Computed values

| formula | space group | case | method | remark | result |
|---|---|---|---|---|---|
| O-doped wurtzite Al₀.₇₅Sc₀.₂₅N with O on 6.25% of anion sites and charge-compensating vacancies on 2.08% of cation sites | - | (0001) layer biaxially strained by -2%, one Al₃₅Sc₁₂N₄₅O₃ quasirandom cell, no configurational averaging | r²SCAN+rVV10 | - | density 3.404 g/cm³; effective polar-mode frequency perpendicular to the c-axis 644 cm⁻¹; effective polar phonon frequency parallel to c 546 cm⁻¹ |
| monoclinic (P21/c) ZrO2 with Gd on 3.12% of the cation sites and Nb on 3.12% of the cation sites | - | stress-free, one quasi-random Zr30GdNbO64 cell | r²SCAN+rVV10 | - | density 5.929 g/cm³; effective infrared-active mode frequency 344 cm⁻¹ |
| polar orthorhombic (Pca21) ZrO2 with Y on 6.25% of the cation sites and Ta on 6.25% of the cation sites | - | (001) film at 0% biaxial strain, one quasi-random Zr28Y2Ta2O64 cell | r²SCAN+rVV10 | - | density 6.282 g/cm³; effective infrared-active mode frequency 301 cm⁻¹ |
| O-deficient, Yb-doped monoclinic Hf₀.₅Zr₀.₅O₂ (P21/c), 6.25% of cation sites holding Yb and 1.56% of O sites empty for charge neutrality | - | unstressed, disorder represented by a single Hf₁₅Zr₁₅Yb₂O₆₃ quasirandom cell | r²SCAN+rVV10 | - | density 8.020 g/cm³; effective infrared-active mode frequency 344 cm⁻¹ |
| Ta | Im3̄m | randomly distributed O interstitials, defect-to-lattice-site ratio 6.0:100 | DFT-PBEsol | - | density 16.8 g/cm³; (V − V_perfect)/V_perfect at equal number of lattice sites (uncertainty ≥ 0.5 pp) 2.3 % |
| Ta,N-codoped polar orthorhombic ZrO₂ (Pca2₁) with Ta on 3.12% of cation sites and N on 1.56% of anion sites | - | unstressed, disorder represented by a single Zr₃₁TaO₆₃N quasirandom cell | r²SCAN+rVV10 | - | density 6.183 g/cm³; effective infrared-active mode frequency 307 cm⁻¹ |
| polar orthorhombic (Pca21) ZrO2 with Al on 6.25% of the cation sites and Ta on 6.25% of the cation sites | - | stress-free, one quasi-random Zr28Al2Ta2O64 cell | r²SCAN+rVV10 | - | density 6.196 g/cm³; effective infrared-active mode frequency 299 cm⁻¹ |
| wurtzite AlN with Ca on 8.33% of the cation sites and O on 8.33% of the anion sites | - | stress-free, one quasi-random Al44Ca4N44O4 cell | r²SCAN+rVV10 | - | density 3.251 g/cm³; effective polar-mode frequency perpendicular to the c-axis 641 cm⁻¹; effective polar phonon frequency parallel to c 567 cm⁻¹ |
| solid Zn2(C8H18NO)2(Et)2 (C8H18NO has SMILES CC(CC(C)(C)[O-])N(C)C) | - | molecular crystal, space group P-1, 1 formula unit per primitive cell | rev-vdW-DF2 | - | density 1.325 g/cm³; lowest zone-centre optical phonon wavenumber 33 cm⁻¹ |
| tetragonal (P42/nmc) ZrO2 with Y on 12.5% of the cation sites and Mo on 6.25% of the cation sites | - | stress-free, one quasi-random Zr26Y4Mo2O64 cell | r²SCAN+rVV10 | the tetragonal cell is distorted, and is tetragonal only on average | density 5.984 g/cm³; effective infrared-active mode frequency 250 cm⁻¹ |
| monoclinic (P21/c) ZrO2 with Si on 6.25% of the cation sites | - | clamped to the polar phase's (111) plane at 0% biaxial strain, in its own lowest orientation, one quasi-random Zr30Si2O64 cell | r²SCAN+rVV10 | the monoclinic phase is strongly distorted | density 5.567 g/cm³; effective infrared-active mode frequency 288 cm⁻¹ |
| lutetium and tantalum co-doped HfO₂, monoclinic P21/c polymorph, 3.12% and 3.12% of cation sites respectively | - | unstressed, disorder represented by a single Hf₃₀LuTaO₆₄ quasirandom cell | r²SCAN+rVV10 | - | density 10.198 g/cm³; effective infrared-active mode frequency 344 cm⁻¹ |
| t-phase ZrO₂ (space group P42/nmc) with 18.8 cation% Ti | - | unstressed, disorder represented by a single Zr₂₆Ti₆O₆₄ quasirandom cell | r²SCAN+rVV10 | the tetragonal cell is distorted, and is tetragonal only on average | density 5.742 g/cm³; effective infrared-active mode frequency 240 cm⁻¹ |
| tetragonal (P42/nmc) Hf₀.₅Zr₀.₅O₂ doped with Sn on 6.25% of the cation sites, plus uncompensated vacancies on 3.12% of the O sites | - | unstressed, disorder represented by a single Hf₁₅Zr₁₅Sn₂O₆₂ quasirandom cell | r²SCAN+rVV10 | - | density 8.188 g/cm³; effective infrared-active mode frequency 212 cm⁻¹ |
| Li and Zr co-doped wurtzite GaN (12.5% and 25% of cation sites, respectively) | - | unstressed, disorder represented by a single Ga₃₀Zr₁₂Li₆N₄₈ quasirandom cell | r²SCAN+rVV10 | - | density 5.499 g/cm³; effective polar-mode frequency perpendicular to the c-axis 519 cm⁻¹; effective polar phonon frequency parallel to c 372 cm⁻¹ |
| solid Mg(C5H5)2 | - | molecular crystal, space group P21/c, 2 formula units per primitive cell, hypothetical packing copied from the Fe analogue | rev-vdW-DF2 | - | density 1.245 g/cm³; cell edge length parallel to the unique axis 8.179 angstrom; lowest zone-centre optical phonon wavenumber 37 cm⁻¹ |
| calcium-doped tetragonal Hf₀.₅Zr₀.₅O₂ (space group P42/nmc) with Ca on 3.12% of its cation sites and compensating vacancies on 1.56% of its O sites | - | ε_xx = ε_yy = 0% referred to the polar phase's (001) plane, this phase's own lowest-energy orientation, one SQS realization, Zr₁₆Hf₁₅CaO₆₃ | r²SCAN+rVV10 | - | density 8.008 g/cm³; effective infrared-active mode frequency 170 cm⁻¹ |
| IrAl | Pm3̄m | randomly distributed O interstitials, defect-to-lattice-site ratio 2.8:100 | DFT-PBEsol | - | density 13.3 g/cm³; (V − V_perfect)/V_perfect at equal number of lattice sites (uncertainty ≥ 0.5 pp) 2.4 % |
| Ni₂Si | Pnma | randomly located nickel vacancy defects (V_Ni), c = 3.1/100 per lattice site, or 5% relative to Ni sites only | DFT-PBEsol | - | density 7.40 g/cm³; (V − V_perfect)/V_perfect at equal number of lattice sites (uncertainty ≥ 0.5 pp) -1.0 % |
| tetragonal (P42/nmc) ZrO2 with Be on 3.12% of the cation sites and compensating vacancies on 1.56% of the O sites | - | clamped to the polar phase's (111) plane at +2% biaxial strain, in its own lowest orientation, one quasi-random Zr31BeO63 cell | r²SCAN+rVV10 | the tetragonal cell is distorted, and is tetragonal only on average | density 5.849 g/cm³; effective infrared-active mode frequency 256 cm⁻¹ |
| RuAl | Pm3̄m | randomly distributed N interstitials, defect-to-lattice-site ratio 11.8:100 | DFT-PBEsol | - | density 7.77 g/cm³; (V − V_perfect)/V_perfect at equal number of lattice sites (uncertainty ≥ 0.5 pp) 6.4 % |
| BF₃(s) | - | P1̄ phase, molecular solid, 8 formula units in each primitive cell | rev-vdW-DF2 | - | density 1.980 g/cm³; lowest zone-centre optical phonon wavenumber 7 cm⁻¹ |
| wurtzite Al₀.₈₃Sc₀.₁₇N doped with 8.33% Ga on the cation sites | - | unstressed, disorder represented by a single Al₃₆Sc₈Ga₄N₄₈ quasirandom cell | r²SCAN+rVV10 | - | density 3.580 g/cm³; effective polar-mode frequency perpendicular to the c-axis 632 cm⁻¹; effective polar phonon frequency parallel to c 549 cm⁻¹ |
| polar orthorhombic (Pca21) Hf0.5Zr0.5O2 with Ge on 3.12% of the cation sites | - | stress-free, one quasi-random Zr16Hf15GeO64 cell | r²SCAN+rVV10 | - | density 8.118 g/cm³; effective infrared-active mode frequency 306 cm⁻¹ |